First-principles data

Formula; Symmetry; Theory; Result
NiSi; Pmmn; DFT (PBEsol); "N(E) within ~0.2 eV of E_F 0.276 states/eV per atom; mean Fermi speed 5.794 10⁵ m/s"
C3 Ta2 V4; No. 156; r2SCAN+SOC; N(E) within ~0.2 eV of E_F 0.346 states/eV per atom